r²SCAN predicts that interstitial O at the asymmetric 77° grain boundary (9 -5 -4 -3)/(-3 8 -5 -7) in hcp Ru (site ranked 3 of 116 from the most stable by a learned potential, 1.09 solute atoms per nm²) (remark: not checked against measurements) has a segregation energy from its most stable site in bulk Ru (negative if bound) of -2.25 eV.